* gallium(III) arsenide, Be(Ga)–V(As), spin moment 1 μB at q = +1, 0 μB at q = 0, metastable structure at q = +1 and 0: r2SCAN meta-GGA (remark: one charge is never the lowest (negative U); one vibration describes it poorly; one charge would lose its carrier to a band; from an extrapolated curve; such barriers missed their lab check, and real ones can be far lower) Marcus-theory energy barrier to electron capture, initial charge +1 0.07 eV, classical thermal barrier for hole capture from the 1D configuration-coordinate model, starting charge state 0 0.25 eV, Marcus activation energy for hole capture by the defect in charge state 0 0.22 eV